hexagonal LuZn2PS2 in #186; HSE06; calculated minimum direct energy gap 2.62 eV
BaLu2Se4 in P2/m; HSEsol; calculated minimum direct energy gap 1.77 eV; ρ 6.28 g/cm3; vs lab value: BaLu2Se4 (CaFe2O4 type, Pnma): density = 6.97 g/cm³ (X-ray)
hexagonal K5CuSb2 in #194; HSE06; calculated minimum direct energy gap 1.16 eV
tetragonal ZnBe3Se4 in #121; HSE06; calculated minimum direct energy gap 3.52 eV